compound  space group  case  theory  bulk modulus [GPa]  expt.
TaAlSr4O8  Cmmm  -  r2SCAN  138  -
MnLi3Ge4As2  Pmmn  -  r2SCAN  50  -
Al2Mn3CrB4  Pmm2  -  PBEsol  239  -
CoTeO4  P2_1/c  -  r2SCAN  167  -
NaAl(CO3)(OH)2  Imma  -  r2SCAN  61  -
Ni2Sr4O7  C2/m  -  r2SCAN  116  -
IrMgPb2O6  C2/m  -  r2SCAN  138  -
BeIn2O4  I4/mmm  no spin  r2SCAN  200  -
RhFe2  P-3m1  -  r2SCAN  192  -
Zn6Fe10S21  P1  -  r2SCAN  42  -
Ta4VB2As  I4/mcm  -  r2SCAN  257  -
Co8Sn  I4/mmm  -  PBEsol  206  -
Ni2CoV3Si3  Amm2  -  PBEsol  215  -
MgCu2GeSe4  I-4  -  r2SCAN+rVV10  65  -
ordered InAs0.875P0.125  F-43m  -  r2SCAN+rVV10  61  -
MgCrSi  P4/nmm  -  PBEsol  92  -
Cr3Ir4MoO20  P1  -  r2SCAN  162  -
MnNb8O7  P4/mmm  -  r2SCAN  246  -
Co4ZrY  F-43m  -  PBEsol  177  -
VNbTi2  Fm-3m  -  r2SCAN  95  -
CoNa2O3  Cmc2_1  -  r2SCAN  56  -
Pd3Ni2Ba  P6/mmm  -  r2SCAN  110  -
triiron nitride  C222_1  -  r2SCAN  171  Fe3N (ε, P6322): bulk modulus = 172 GPa
O3-type NaCrS2  R-3m  -  r2SCAN  66  -